First-principles data

## CsNaTcCl6 (space group P-31c)
r2SCAN+rVV10 results
V_zz at the Cl nucleus: 15.4 ×10²¹ V/m²
Cl-site field-gradient asymmetry parameter: 0.10
abs(C_Q) for Cl: 30.5 MHz
highest pure quadrupole resonance frequency of chlorine: 15.3 MHz

## Lu2O2(SO4) (space group C2/c)
DFT-r2SCAN results
V_zz at the Lu nucleus: 17.7 ×10²¹ V/m²
Lu-site field-gradient asymmetry parameter: 0.21
abs(C_Q) for Lu: 1491 MHz
highest pure quadrupole resonance frequency of lutetium: 318 MHz
V_zz at the S nucleus: 1.17 ×10²¹ V/m²
S-site field-gradient asymmetry parameter: 0.26

## rhombohedral Ce2Ir5B2 (space group R-3m)
DFT-r2SCAN results
imaginary part of the interband dielectric function at 0.5 eV: 47
imaginary part of the interband dielectric function at 0.75 eV: 46
imaginary part of the interband dielectric function at 1 eV: 52
imaginary part of the interband dielectric function at 1.25 eV: 45
imaginary part of the interband dielectric function at 1.5 eV: 38
imaginary part of the interband dielectric function at 2 eV: 30

## trigonal La2AsIBr (space group P3m1)
r2SCAN+rVV10 results
DOS at E_F with SOC: 0.35 per eV per atom

## monoclinic AsSe2 (space group P21)
r2SCAN+rVV10 results
Se–Se nearest-neighbor distance: 2.34 angstrom
NN As–Se separation: 2.38 angstrom

## orthorhombic Ba3VO6 (space group Cmc21)
DFT-r2SCAN results
net spin moment: 0.10 Bohr magnetons per atom

## tetragonal BaEuH2I2 (space group P4mm)
r2SCAN+rVV10 shifted to the HSE06 gap results
long-wavelength index of refraction: 2.03
high-frequency dielectric constant: 4.13
real part of the complex refractive index at 589 nm: 2.09
static electronic birefringence: 0.004
optical birefringence at 589 nm: 0.012
Abbe number: 20

## orthorhombic TiNbCo (space group Cmcm)
DFT-r2SCAN results
abs(C_Q) for Nb: 7.13 MHz
highest pure quadrupole resonance frequency of niobium: 1.16 MHz
V_zz at the Co nucleus: -2.13 ×10²¹ V/m²
Co-site field-gradient asymmetry parameter: 0.09
abs(C_Q) for Co: 21.7 MHz
highest pure quadrupole resonance frequency of cobalt: 4.64 MHz